First-principles data

At the r2SCAN level, the (101̄0) surface of FeNb₆As₂ (space group P6̄2m) (6.1 Å slab) shows a density of states N(E) averaged over approximately E_F ± 0.2 eV of 0.846 states/eV per atom.

According to r2SCAN+rVV10+SOC, the (101) surface of Sn₂Ni₄Ca (space group I4/mcm) (5.4 Å slab) has a density of states N(E) averaged over approximately E_F ± 0.2 eV of 0.762 states/eV per atom.

According to BLYP, the (100) surface of CuZrP2 (space group P4/nmm) (5.3 Å film) has a density of states N(E) averaged over approximately E_F ± 0.2 eV of 0.527 states/eV per atom.

At the PBEsol level, the (110) surface of GaZr₂Y (space group Cmcm) (12.5 Å slab) shows a density of states N(E) averaged over approximately E_F ± 0.2 eV of 1.178 states/eV per atom.

At the BEEF-vdW level, the (100) surface of Zn₂Pt₂Ba (space group I4/mmm) (10.8 Å slab) (remark: doubtful) shows a density of states N(E) averaged over approximately E_F ± 0.2 eV of 0.342 states/eV per atom.

At the HSE06 level, the (001) surface of PdRu₅Zr₆ (space group Immm) (20.7 Å slab) shows a density of states N(E) averaged over approximately E_F ± 0.2 eV of 0.544 states/eV per atom.

At the HSE06 level, the (112̄0) surface of MnCr₂ (space group P3̄m1) (9.8 Å slab) shows a density of states N(E) averaged over approximately E_F ± 0.2 eV of 0.778 states/eV per atom.

According to HSE06, Pd2NiTe4 (space group C2/m) has a density of states N(E) averaged over approximately E_F ± 0.2 eV of 0.421 states/eV per atom.

According to LDA, the (100) surface of ScYAs (space group P4/nmm) (8.1 Å slab) has a density of states N(E) averaged over approximately E_F ± 0.2 eV of 1.161 states/eV per atom.

At the HSE06 level, NiAs-type PdTe shows a density of states N(E) averaged over approximately E_F ± 0.2 eV of 0.396 states/eV per atom and a mean Fermi velocity ⟨v_F⟩ of 7.301 10⁵ m/s.

At the HSE06 level, Sn₂Pd₂Ba (space group P4/nmm) shows a density of states N(E) averaged over approximately E_F ± 0.2 eV of 0.473 states/eV per atom.

According to TM, the (110) surface of GaMn₂Mo (space group P4/mmm) (4.2 Å slab) (remark: doubtful) has a density of states N(E) averaged over approximately E_F ± 0.2 eV of 0.828 states/eV per atom, a spin polarization near the Fermi level of 9.52 % and a maximum atom-resolved spin moment of 3.254 μ_B.

At the r2SCAN level, Ni₃PtFe₄ (space group R3m) shows a density of states N(E) averaged over approximately E_F ± 0.2 eV of 0.996 states/eV per atom, a spin polarization near the Fermi level of -71.16 % and a maximum atom-resolved spin moment of 3.039 μ_B.

At the LDA level, the (100) surface of Ga₂ZnV (space group I4̄m2) (5.4 Å slab) shows a density of states N(E) averaged over approximately E_F ± 0.2 eV of 0.879 states/eV per atom, a spin polarization near the Fermi level of -3.89 % and a maximum atom-resolved spin moment of 2.010 μ_B.

According to HSE06, the (101) surface of InAu₄Ca₅ (space group P4/mmm) (10.5 Å slab) has a density of states N(E) averaged over approximately E_F ± 0.2 eV of 0.502 states/eV per atom.

According to PBEsol, the (010) surface of CoHfSi (space group Pnma) (7.6 Å slab) has a density of states N(E) averaged over approximately E_F ± 0.2 eV of 0.761 states/eV per atom.